Simulation summary

crystal	space group	system	method	remark	result
OH-terminated amorphous Ta$_2$O$_5$ (4.7 OH nm⁻²)	-	reaction O-H* + Ru(chd)(CO)3 → O-Ru(CO)3(chd·H)* (Ru(chd)(CO)3 = tricarbonyl(1,3-cyclohexadiene)ruthenium), lateral cell area 1.27 nm², under 10 Pa of gas	transition-state theory on rev-vdW-DF2//r2SCAN+rVV10	this method missed its lab check on sticking probabilities; one patch of a glass that a learned potential made; other bonds change too; the slab has a lower form; with estimated vibrations	log10 of the rate constant of the reverse reaction in s⁻¹ at 250 °C 3.6
clean surface of InGaZnO$_4$ in the amorphous phase	-	C atom (in CH3; bonded to 3 H, and to 2 Zn of the surface) of the adsorbed product of the step AlMe2* → AlMe* + Me* (earlier: AlMe3 monomer dissociates at its bond to Me), 0.86 nm⁻² coverage	r2SCAN ΔSCF on r2SCAN+rVV10 geometries	not checked against measurements; one small patch, and a learned potential made the glass; the product may have lower forms	shift in C 1s binding energy from that of C bonded to 3 H and Al in gaseous trimethylaluminum (TMA) 0.56 eV; initial-state contribution to ΔE$_B$(C 1s), referenced to the C site with one Al and 3 H neighbors in Al(CH3)3(g) 2.16 eV; final-state (screening) part of the C 1s shift (relative to C bonded to 3 H and Al in gaseous AlMe3) -1.60 eV
Si(NH$_2$)$_2$(OH)-NHSiH$_3$ + H2O reaction in aqueous solution (H$_2$PO$_4$⁻-assisted Si–N cleavage, silicon nitride cluster model)	-	associative attack at 1 molar etchant, with 3 more water molecules included explicitly	PBE0-D3(BJ)/SMD//B3LYP-D4	this method missed its lab check; the change with temperature is unreliable; probably overstates the barrier, as another protonated group would leave first; ωB97M-V's Si-N barriers are far below those from measured etch rates	log10 of the reaction rate per bond in 1/s from the Eyring equation at 80 °C with 1 M etchant 5.5; log10 of the reaction rate per bond in 1/s from the Eyring equation at 160 °C with 1 M etchant 6.7
oxygen vacancy with incorporated nitrogen near the interface between amorphous Al$_2$O$_3$ and the amorphous InGaZnO$_4$ beneath it	-	1.6 Å into the a-InGaZnO$_4$ from interface 2	HISS	one site in one model; a metastable level in HSE06; the glass itself may hold the carrier; includes a wider rearrangement of the stack; an unsure charge correction; the same calculation in HSE06 missed its lab check	(+3/+2) charge transition level above the a-InGaZnO$_4$ VBM 2.58 eV
gaseous GaOBr	-	name: bromooxogallium	binary-encounter-Bethe (BEB) theory on Hartree-Fock orbitals with an ωB97M-V threshold	not checked against measurements	electron-impact TICS at 12 eV 0.356 Å²; electron-impact TICS at 15 eV 1.37 Å²; electron-impact TICS at 20 eV 3.31 Å²; electron-impact TICS at 30 eV 5.73 Å²; electron-impact TICS at 50 eV 7.69 Å²; electron-impact TICS at 70 eV 8.14 Å²
non-crystalline In–Ga–Zn oxide with [In]:[Ga]:[Zn] = 1:1:2	-	Ga atom (bonded to 4 O; 3.63 Å from the defect) at an O vacancy holding one H (charge +1; as H on metal; the missing O was bonded to 1 In, 1 Ga and 2 Zn; nearest metals Zn at 2.0 Å, Zn at 2.0 Å, In at 2.2 Å, Ga at 2.5 Å and Zn at 3.4 Å)	HSE06 on r2SCAN geometries	such values missed their lab check; a learned potential made the glass	C_Q(⁷¹Ga) 11.4 MHz
RuAl	Pm-3m	freestanding 1.12 nm (111) film, 13 atomic layers thick, Al-terminated top and bottom, top side covered with 6.5 ordered N adatoms per nm², current in the [1-21] direction at 300 K	PBEsol on rescaled r2SCAN geometries	not checked against measurements	ballistic conductance normalised to width 8.81 G₀/nm; Sharvin conductance per unit cross section G$_{Sh}$/A 0.611 ×10¹⁵ S/m²; ballistic conductance per unit area normalised by its bulk value 0.445; conductivity relative to bulk at the same constant relaxation time 0.199; ballistic conductance relative to the clean film along the same crystal direction 0.822
HfZrO$_4$	P-1	$\mathrm{Zn_{Zr}}$, atomically ordered alloy, each species in equilibrium with its pure elemental phase	rev-vdW-DF2 with HSE06 band edges	not checked against measurements	formation energy (E$_F$ = E$_g$/2) 7.32 eV; equilibrium charge state for a mid-gap Fermi level -2 e
4H-SiC	P63mc	Al on Si's site next to a vacancy of C, 4H polytype, charge 0, spin 1/2, on the hexagonal site of C and the quasi-cubic site of Si, about Cs symmetry, nucleus: C with 4 Si at 1.87 to 1.89 Å, 4.88 Å from the atom with the most spin, mean of 2 alike	DFT-HSE06	-	A(¹³C) principal value (smallest in magnitude) 16.8 MHz; intermediate-magnitude principal value of the ¹³C hyperfine tensor 17.1 MHz; largest-magnitude principal component of the carbon-13 HFC tensor 24.8 MHz; core-polarization contribution to the ¹³C isotropic hyperfine coupling constant -2.19 MHz
Ir	Fm-3m	P on Ir's site at the 1/2⟨110⟩ edge dislocation, Burgers vector 1/2⟨110⟩, line along ⟨112⟩, glide plane (111), one defect per 9.4 Å of line	DFT-PBEsol	the same calculation in r2SCAN missed its lab check in other metals	segregation energy to the dislocation, sign chosen so that positive means attraction 2.83 eV
hydroxyl-covered (0001) face of alpha-Al$_2$O$_3$ bearing 15.3 bridged OH groups per square nanometre	-	surface O atom (bonded to 2 Al, and to Si of the adsorbate; 0.1 Å above the adsorbate-free surface's top heavy atom; one of 2 alike) beside the adsorbed product of the step O-H* + O-SiMe2(NMe2)* → (O)2SiMe2* + HNMe2 (earlier: SiMe2(NMe2)2 binds at O-H and loses NMe2 as HNMe2), 0.73 nm⁻² coverage	r2SCAN+rVV10	the product may have lower forms	smallest bond length d(O–Al) 1.81 angstrom; d$_{max}$(O–Al) 2.03 angstrom; r(O_surf–Si_ads) 1.64 angstrom
an adlayer of CO on Mo(111)	-	1.2 nm² cell	rev-vdW-DF2	the surface itself rearranges; at best metastable in rev-vdW-DF2; lies above a mixture of thinner and denser layers in rev-vdW-DF2	average adsorption energy per adsorbate at a coverage of 18.3 nm⁻² (negative if bound) -1.04 eV
reaction Ni(CH2CHCH2)(Cp)* → Ni(CH2CHCH2)* + (Cp)* on Ni/Si-terminated NiSi(111) precovered with 2.6 Si per nm²	-	cell cross-section 1.16 nm^2	rev-vdW-DF2	this method missed its lab check on clean surfaces' barriers; the clean surface was searched harder than the layer; DFT didn't follow the whole path; the clean surface's value is doubtful; it binds differently on the clean surface	change in transition-state energy from the clean surface, with both energies relative to the gas 0.59 eV
bare (0001)-oriented ruthenium surface	-	ordered monolayer of the carboxylic acid C12H24O2 (R-COOH → RCOO* + ½ H2, R = undecyl), 2-molecule cell, 4.54 molecules/nm²	optB88-vdW on rev-vdW-DF2 geometries	not checked against measurements	grafting energy per molecule from the vapour onto the ungrafted surface (favourable when negative) -2.71 eV
amorphous Ga2O3	-	Ga atom (bonded to 6 O; to 5 O without the defect; 3.56 Å from the defect) at interstitial H (charge -1; as a hydroxyl; nearest metals Ga at 2.4 Å, Ga at 2.4 Å, Ga at 2.8 Å, Ga at 3.2 Å and Ga at 3.4 Å)	HSE06 on r2SCAN geometries	such values missed their lab check; a learned potential made the glass; metals trap two of the electrons, and in HSE06 such forms are almost never as stable as charge +1; includes a lasting rearrangement of the glass	C_Q(⁷¹Ga) 6.9 MHz
Al$_3$Zr	I4/mmm	Al lattice sites left vacant at random, Al3Zr-type structure, defects on 8% of Al positions, 5.8 per 100 lattice sites overall	r2SCAN on PBEsol geometries	-	approximate relative contribution of zirconium to the PDOS at E$_F$ 77 %; approximate relative contribution of aluminum to the PDOS at E$_F$ 23 %
Y-substituted wurtzite AlN (4.17% cation-site substitution)	-	zero pressure, one Al$_{46}$Y$_2$N$_{48}$ SQS, single-domain state	DFT-PBEsol	not checked against measurements	piezoelectric stress coefficient e$_{33}$ 1.67 C/m2; piezoelectric stress coefficient e$_{31}$ -0.66 C/m2; piezoelectric stress coefficient e$_{15}$ -0.37 C/m2; piezoelectric modulus e$_{31}$,f of a laterally clamped film -1.23 C/m2
CFBrI$_2$ → CBrI$_2$ + F (gas phase)	-	-	PBE0-D3(BJ)//ωB97X-D3(BJ)	not checked against measurements	bond dissociation energy D_0 4.15 eV
O absorbed interstitially just under the Si-terminated CoSi$_2$(111) surface	-	2.0 oxygen atoms per nm², in the most stable of the sites lying up to 2.58 Å under the surface	r2SCAN+rVV10 on rescaled rev-vdW-DF2 geometries	the same calculation in rev-vdW-DF2 missed its lab check on pure metals; the thin clean slab is slightly more stable with its upper planes slid	energy of absorption of oxygen with respect to gaseous H$_2$O minus H$_2$ (negative when exothermic) 1.40 eV; E − E(O on surface) 1.54 eV
gas-phase dissociative attachment (e + RuCl2(OH) → OH + RuCl2⁻)	-	-	CCSD(T)//ωB97X-D3(BJ)	not checked against measurements; a ground state's spin is unsure	0 K thermochemical threshold energy -0.20 eV
the gas-phase dissociative electron attachment e⁻ + SH(OMe) → SH⁻ + OCH3	-	-	PBE0-D3(BJ)//ωB97X-D3(BJ)	not checked against measurements	0 K thermochemical threshold energy 0.20 eV
reaction Pd(O$_2$CH)⁺(g) → Pd⁺(g) + O$_2$CH(g)	-	-	ωB97M-V//ωB97X-D3(BJ)	not checked against measurements	energy of dissociation at 0 K 2.04 eV
Nb$_4$N$_3$	I4/mmm	$\mathrm{W_{i}}$	PBEsol on r2SCAN geometries	not checked against measurements	dissolution energy of W, referenced to bulk W 7.85 eV
bare (111)-oriented rhodium surface	-	Ru atom (in C8H10O2Ru; bonded to 6 C, and to Rh of the surface) of the adsorbed product of the step Ru(dmbd)(CO)3 → Ru(dmbd)(CO)2* + CO* (dmbd = 2,3-dimethylbutadiene), 1.01 nm⁻² coverage	PBEsol ΔSCF on r2SCAN+rVV10 geometries	not checked against measurements; the product may have lower forms; less sure for a transition metal in a compound	core-level Ru 3d5/2 binding-energy shift (relative to Ru bonded to 7 C in gaseous Ru(dmbd)(CO)3, after adding the adsorbate-free surface's work function) -1.91 eV
oxygen vacancy near the a-SiO$_2$/a-InGaZnO$_4$ interface	-	1.2 Å into the amorphous InGaZnO4 from interface 2, total charge +1, reaction: H in the O vacancy → the vacancy + H on a nearby anion	HSE06 + transition-state theory with a kT/h prefactor	one path at one site in one model; the products have a lower arrangement; not checked against measurements	log10 of the backward rate constant in s⁻¹, including ZPE correction, at 125 °C 3.4; log10 of the backward rate constant in s⁻¹, including ZPE correction, at 400 °C 7.5
hydrolytic cleavage of the Si–H bond in Si(OH)$_3$-H in liquid water	-	neat H₂O, associative path, 3 added explicit H₂O	ωB97M-V/C-PCM//B3LYP-D4	this method missed its lab check; the change with temperature is unreliable	log₁₀(k$_{TST}$/s⁻¹) per bond (pure H₂O, 80 °C) -4.7; log₁₀(k$_{TST}$/s⁻¹) per bond (pure H₂O, 160 °C) -3.0
2H-WS2 (P63/mmc) with Nb on 3.12% of the W sites (5.7×10²⁰ cm⁻³)	-	bulk layered crystal, periodic array of neutral dopants, at the undoped r2SCAN+rVV10 lattice, no spin-orbit coupling	LAK on r2SCAN+rVV10 geometries	not checked against measurements	depth of the Fermi level below the VBM (pristine host, same hole density, compensating jellium) 0.368 eV
monocation [CrCl$_2$(H$_2$O)$_4$]⁺ in water solution	-	six-coordinate octahedral, total spin 3/2	ωB97M-V/SMD//B3LYP-D4 with no outer waters	-	Cr-Cl bond order (Wiberg) 0.56; lowest Cr–H2O bond order (Wiberg) 0.33; highest WBI among the Cr–H2O bonds 0.34
oxygen vacancy with 2 incorporated hydrogen atoms near the interface of amorphous HfO$_2$ on amorphous InGaZn$_4$O$_7$	-	0.9 Å into the a-InGaZn$_4$O$_7$ from interface 2	DFT-r2SCAN	one site in one model; one charge is only metastable; a nearby site is lower; a lower state of another sort isn't counted; includes a wider rearrangement of the stack; the same calculation in HSE06 missed its lab check	(+2/+1) charge transition level above the a-InGaZn$_4$O$_7$ VBM 4.36 eV
COS adsorbed on amorphous HfO2 with 6.7 OH per nm²	-	coverage 0.84 per nm², intact	r2SCAN+rVV10	one small patch, and a learned potential made the glass	total Bader charge summed over the adsorbate atoms, net of nuclear charge -0.01 e; VL shift upon adsorption 0.02 eV
gas-phase dissociative ionization e⁻ + EtCOMe → CH3CH2CO⁺ + CH3 + 2 e⁻	-	parent molecule: 2-butanone	PBE0-D3(BJ)//ωB97X-D3(BJ)	-	0 K thermochemical threshold energy 10.36 eV
isolated neutral Si–Cr diatomic system	-	spin-polarized (unrestricted), lowest state found	scalar-relativistic LDA	unlike r2SCAN's	net number of unpaired spins at a separation of 1.1 Å 2; net number of unpaired spins at a separation of 1.2 Å 2